{"compound": "monoclinic AgY3Na2Se6", "space_group": "C2/m, No. 12", "method": "r²SCAN + SOC", "SOC-induced valence-band spin splitting [meV]": 0.00, "linear spin-splitting coefficient for holes [eV Å]": 0.00, "magnitude of the conduction-band spin splitting [meV]": 0.00, "conduction band spin splitting parameter αc [eV Å]": 0.00}